First-principles data

- TiN (Fm-3m), F migration by the interstitial mechanism, rock-salt: DFT (r2SCAN) migration barrier (in all three dimensions) 1.16 eV
- monoclinic HfO2 (P21/c), Ba on Hf's site next to Sn on Hf's site: hybrid DFT (HSE06) (remark: some electrons of Ba_Hf–Sn_Hf(-4) may be the host's own; the host may rearrange around Ba_Hf–Sn_Hf(-4)) net spin moment (charge -4) 0 μB
- moganite (SiO₂), sulfur-for-oxygen substitution (S_O), Wyckoff site 8f, x = 0.11, y = 0.16, z = 0.93, optimal growth conditions for forming this defect: r2SCAN with HSE06 band edges (remark: further charges may be stable) formation energy with Fermi level in mid gap 0.90 eV
- cubic HgCd₃Te₄(110) slab (P4̄3m), top layer HgCdTe₂, then Cd₂Te₂, from the bulk band edges: hybrid DFT (HSE06) ionization potential 5.7 eV
- rhombohedral Ba₃Lu₄O₉ (R3), antisite lutetium on the barium sublattice (Lu_Ba), at (0, 0, 0.16) on Wyckoff site 3a, growth optimized to form this defect: r2SCAN with HSE06 band edges (remark: further charges may be stable) formation energy with Fermi level in mid gap -0.66 eV
- InSbSe2 (R-3m), (10-11) surface, ending in half a plane of In over Se: r2SCAN+rVV10 tensile surface stress averaged over directions -0.1 N/m
- hexagonal EuZnSi(101̄2) slab (P6₃/mmc), top layer ZnSi, then 2 Eu: DFT (r2SCAN) tensile surface stress averaged over directions 0.3 N/m
- orthorhombic RuTe₂, vacancy on the tellurium sublattice (V_Te): r2SCAN with HSE06 band edges (remark: further charges may be stable) transition level above valence band (-1/-2) 0.67 eV, transition level below conduction band (-1/-2) 0.40 eV
- BiAs2 (C2/m): r2SCAN+rVV10 nearest neighbours (As–As) 2.43 Å, nearest neighbours (Bi–As) 2.75 Å
- B-Ta₂O₅(100) slab, top layer O, then Ta, from the bulk band edges: DFT (r2SCAN) electron affinity 4.4 eV [expt.: Ta2O5 (phase not stated): electron affinity = 3.3 eV]
- Ba4B2ON4 (Cmce), interstitial H: r2SCAN with HSE06 band edges transition level above valence band (+1/-1) 2.36 eV, transition level below conduction band (+1/-1) 1.64 eV
- orthorhombic Zr₃IrS(130) slab (Cmcm), top layer ZrIr, then 2 Zr: DFT (r2SCAN) tensile surface stress averaged over directions 2.2 N/m
- hexagonal AgAlO₂ (P6₃/mmc), oxygen self-interstitial (Oᵢ): hybrid DFT (HSE06) transition level above valence band (+1/0) 0.51 eV, transition level below conduction band (+1/0) 2.33 eV, transition level above valence band (0/-1) 1.78 eV, transition level below conduction band (0/-1) 1.06 eV, transition level above valence band (-1/-2) 2.12 eV, transition level below conduction band (-1/-2) 0.72 eV
- Heusler Co₂FeGe, neutral vacancy on the iron sublattice (V_Fe), iron chemical potential at its upper limit: DFT (r2SCAN) formation energy 1.2 eV
- cubic Zn₄TeSe₃ (P4̄3m), interstitial selenium diffusion, path: the easiest that leads in all three directions: r2SCAN+rVV10 on a learned potential's paths migration barrier in all three directions 0.74 eV
- orthorhombic BaCaCuF₆(010) slab (Imma), top layer a half-occupied layer of F, then Cu, from the bulk band edges: DFT (r2SCAN) electron affinity 4.7 eV
- orthorhombic Ba₄Ir₃O₁₀(021) slab (Cmce), top layer Ir, then BaO and, on the other side, top layer BaO, then Ba: DFT (r2SCAN) mean surface energy 1.07 J/m², mean tensile surface stress averaged over directions 1.0 N/m
- Sc₂O₃, nitrogen–vacancy pair moving on the oxygen sublattice, bixbyite, +1 charge state: DFT (r2SCAN) (remark: this method missed its lab check) migration barrier (in all three dimensions) 1.52 eV
- monoclinic SmTiO₃Cl(100) slab (C2/m), top layer O, then TiCl, from the bulk band edges: DFT (r2SCAN) (remark: 4f levels left out) electron affinity 4.1 eV
- Cu3TaTe3Se (R3m), (0001) surface, ending in Ta over 3 Te: r2SCAN+rVV10 work function 4.1 eV
- geikielite (MgTiO₃) (R3̄), aluminum-for-magnesium substitution (Al_Mg): r2SCAN with HSE06 band edges (remark: further charges may be stable) transition level above valence band (+1/0) 4.34 eV, transition level below conduction band (+1/0) 0.97 eV
- orthorhombic ZnGaAlO₄ (Imma), vacancy on the gallium sublattice (V_Ga): r2SCAN with HSE06 band edges zero phonon line (electron capture at charge -2) 2.12 eV, relaxation energy (electron capture at charge -2) 1.13 eV, mean phonon energy (electron capture at charge -2) 67 meV, lower bound on the Huang Rhys factor (electron capture at charge -2) 16.8, classical barrier to nonradiative capture (electron capture at charge -2) 0.22 eV, emission peak if radiative (electron capture at charge -2) 0.99 eV
- trigonal Pd₃P₂S₈ (P3̄m1), hydrogen in an interstitial position (Hᵢ), Δμ at the growth limit of lowest defect ΔH_f: r2SCAN+rVV10 with HSE06 band edges (remark: further charges may be stable) formation energy with Fermi level in mid gap 1.22 eV
- orthorhombic MgVO₃(101) slab (Cmcm), top layer MgVO₃, then MgVO₃: DFT (r2SCAN) empty surface states below conduction bottom 0.50 eV, tensile surface stress averaged over directions 1.5 N/m
- orthorhombic Rb₂Zn₃S₄(011) slab (Ibam), top layer ZnS, then Rb, from the bulk band edges: DFT (r2SCAN) electron affinity 2.3 eV
- tetragonal BeZnSi₂P₄ (I4̄), vacancy on the zinc sublattice (V_Zn), Δμ at the growth limit of lowest defect ΔH_f: r2SCAN with HSE06 band edges (remark: further charges may be stable) formation energy with Fermi level in mid gap 2.16 eV
- SiC, interstitial magnesium diffusion, 3C, +2 charge state: DFT (r2SCAN) (remark: this method missed its lab check) migration barrier (in all three dimensions) 2.61 eV
- Sc2GeTe4 (C2/m), Te on Ge's site: r2SCAN+rVV10 with HSE06 band edges (remark: further charges may be stable) transition level above valence band (+2/0) 0.36 eV, transition level below conduction band (+2/0) 0.44 eV, transition level above valence band (0/-2) 0.55 eV, transition level below conduction band (0/-2) 0.25 eV
- Ti₅SeTe₃ (I4/m), randomly mixed alloy: DFT (r2SCAN) mixing energy 13.0 meV/atom, interaction parameter 0.156 eV per shared site, density 5.81 g/cm³, volume above Vegard's law 1.6 %
- tetragonal ScZr₆In(101) slab (P4/mmm), top layer ScZr, then 2 Zr: DFT (r2SCAN) work function 3.2 eV
- tetragonal Ni₃Pt₄Sn(101) slab (I4/mmm), top layer a half-occupied layer of Sn, then Pt: DFT (r2SCAN) outer atoms move out from slab middle (Sn) -0.03 Å
- monoclinic YP₅(101̄) slab (P2₁/m), top layer P, then YP₂: DFT (r2SCAN) surface energy 0.8 J/m²